DFT results

crystal & space group & system & theory & result \\
\hline
monoclinic MgCd$_3$O$_4$ & Pm, monoclinic & - & r2SCAN & volume 15.2 Å³ per atom \\
In3Ga2AlAs6 & P-4m2 & Si substituting for As (site 2 of 3), 1 in 12 & PBEsol & unit-cell parameter a 4.120 angstrom; unit-cell parameter c 17.88 angstrom; mean dopant–neighbour distance over the 4 closest atoms 2.497 angstrom; change in average atomic volume -0.340 % \\
tetragonal BaTiS$_2$O & P4/mmm, tetragonal & - & r2SCAN & theoretical band-gap energy 0.55 eV \\
TiGe2 & - & (010) film, about 11 Å thick, with Al for the outermost Ge & PBE & E$_{vac}$ − E$_F$ 4.42 eV \\